DFT results

Sn3NiEu (space group I4mm, No. 107) / PBEsol / density 8.123 g/cm³ / mean distance to the nearest neighbour 2.649 Å / lattice constant a 4.669 Å / lattice constant c 10.63 Å / mean distance from the Sn site to its first shell of neighbours 2.494 Å
Ga2InB2As5 (space group Imm2) / r2SCAN / density 5.488 g/cm³ / mean distance to the nearest neighbour 2.235 Å / lattice constant a 3.784 Å / lattice constant b 19.52 Å / lattice constant c 5.329 Å / mean distance from the In site to its 4 nearest neighbours 2.587 Å
BiMoBaO6 (space group P312, No. 149) / r2SCAN / density 5.959 g/cm³ / mean distance to the nearest neighbour 2.055 Å / lattice constant a 5.591 Å / lattice constant c 5.541 Å / mean distance from the Bi site to its 6 nearest neighbours 2.193 Å
AuFe4Mo (space group F-43m, No. 216), +2% equibiaxial strain in (001) / PBEsol (remark: doubtful) / density 11.43 g/cm³ / mean distance to the nearest neighbour 2.472 Å / shortest distance from Au to its first shell of neighbours 2.733 Å / longest distance from Au to its first shell of neighbours 2.900 Å / strain normal to the (001) plane -1.786 %
ScTlNa2Cl6 (space group P4/mmm, No. 123) / r2SCAN / density 2.572 g/cm³ / mean distance to the nearest neighbour 2.731 Å / lattice constant a 5.464 Å / lattice constant c 10.98 Å / mean distance from the Na site to its 12 nearest neighbours 3.792 Å
GaAuSc (space group P-6m2, No. 187) / r2SCAN / density 9.408 g/cm³ / mean distance to the nearest neighbour 2.701 Å / lattice constant a 4.400 Å / lattice constant c 3.281 Å / mean distance from the Au site to its 3 nearest neighbours 2.540 Å
Zn8Co (space group P-62m, No. 189) / PBEsol / density 7.940 g/cm³ / mean distance to the nearest neighbour 2.532 Å / lattice constant a 7.218 Å / lattice constant c 2.698 Å / mean distance from the Zn site to its first shell of neighbours 2.649 Å
GdSiO (space group R-3m) / PBEsol / density 6.412 g/cm³ / mean distance to the nearest neighbour 2.310 Å / lattice constant a 3.800 Å / lattice constant c 25.02 Å / mean distance from the Gd site to its 4 nearest neighbours 2.282 Å
Mg2SnSr2Se5 (space group I4mm, No. 107) / r2SCAN / density 4.563 g/cm³ / mean distance to the nearest neighbour 2.768 Å / lattice constant a 4.232 Å / lattice constant c 29.96 Å / mean distance from the Sr site to its 6 nearest neighbours 3.038 Å
PdPt3Te8 (space group R-3m, No. 166) / r2SCAN+D3(BJ) / density 8.882 g/cm³ / mean distance to the nearest neighbour 2.684 Å / lattice constant a 7.927 Å / lattice constant c 17.65 Å / mean distance from the Te site to its 3 nearest neighbours 2.687 Å
La2Fe4RhB4 (space group Fmmm) / PBEsol / density 7.866 g/cm³ / mean distance to the nearest neighbour 2.183 Å / lattice constant a 5.169 Å / lattice constant b 9.802 Å / lattice constant c 10.79 Å / mean distance from the Fe site to its 4 nearest neighbours 2.022 Å
Sr3Al3Si2SbO14 (space group P321) / r2SCAN / density 4.218 g/cm³ / mean distance to the nearest neighbour 1.811 Å / lattice constant a 8.218 Å / lattice constant c 5.020 Å / mean distance from the Sb site to its 6 nearest neighbours 1.978 Å
Ga4NiRu3 (space group R-3m, No. 166) / r2SCAN / density 10.11 g/cm³ / mean distance to the nearest neighbour 2.540 Å / lattice constant a 4.204 Å / lattice constant c 20.64 Å / mean distance from the Ni site to its 14 nearest neighbours 2.728 Å
Co3Cu (space group P-6m2, No. 187) / PBEsol / density 9.417 g/cm³ / mean distance to the nearest neighbour 2.425 Å / lattice constant a 2.461 Å / lattice constant c 8.079 Å / mean distance from the Cu site to its 12 nearest neighbours 2.494 Å
H4GeNBr3 (space group R3, No. 146) / HSE06+D3 / density 2.936 g/cm³ / mean distance to the nearest neighbour 1.664 Å / lattice constant a 7.502 Å
C16H4F6P2Te2 (space group P-1, No. 2) / HSE06+D3 / density 2.513 g/cm³ / mean distance to the nearest neighbour 1.361 Å / lattice constant a 4.141 Å / lattice constant b 6.278 Å / lattice constant c 16.28 Å / mean distance from the Te site to its 2 nearest neighbours 2.061 Å
FeRhAu (space group P4/nmm) / PBEsol / density 13.98 g/cm³ / mean distance to the nearest neighbour 2.616 Å / lattice constant a 2.727 Å / lattice constant c 11.36 Å / mean distance from the Au site to its 12 nearest neighbours 2.808 Å
Co2BaGe (space group P63/mmc, No. 194) / r2SCAN / density 6.281 g/cm³ / mean distance to the nearest neighbour 2.570 Å / lattice constant a 4.180 Å / lattice constant c 11.46 Å / mean distance from the Co site to its 6 nearest neighbours 2.426 Å
Zn2Hg2SnS5 (space group C2221, No. 20) / r2SCAN / density 5.493 g/cm³ / mean distance to the nearest neighbour 2.447 Å / lattice constant a 5.903 Å / lattice constant b 28.24 Å / lattice constant c 5.882 Å / mean distance from the Sn site to its 4 nearest neighbours 2.765 Å
YPt2Sb (space group P63/mmc) / r2SCAN / density 12.29 g/cm³ / mean distance to the nearest neighbour 2.808 Å / lattice constant a 4.533 Å / lattice constant c 9.126 Å / mean distance from the Pt site to its 11 nearest neighbours 2.957 Å
InB2P3 (space group P63/m, No. 176) / r2SCAN+rVV10 / density 3.341 g/cm³ / mean distance to the nearest neighbour 1.967 Å / lattice constant a 6.107 Å / lattice constant c 7.060 Å / mean distance from the P site to its 2 nearest neighbours 1.881 Å
SnGeP4Te8 (space group C2/m, No. 12) / r2SCAN+rVV10 / density 5.896 g/cm³ / mean distance to the nearest neighbour 2.798 Å / lattice constant a 26.75 Å / lattice constant b 4.029 Å / lattice constant c 7.012 Å / β of the conventional cell 95.22 °
AlNiRhMn (space group Pmmm, No. 47) / PBEsol / density 8.011 g/cm³ / mean distance to the nearest neighbour 2.529 Å / lattice constant a 3.157 Å / lattice constant b 3.951 Å / lattice constant c 4.047 Å / mean distance from the Al site to its 12 nearest neighbours 2.641 Å
RbIrF6 (space group R-3m) / r2SCAN / density 5.021 g/cm³ / mean distance to the nearest neighbour 2.029 Å / lattice constant a 7.742 Å / lattice constant c 7.486 Å / mean distance from the Rb site to its 12 nearest neighbours 2.994 Å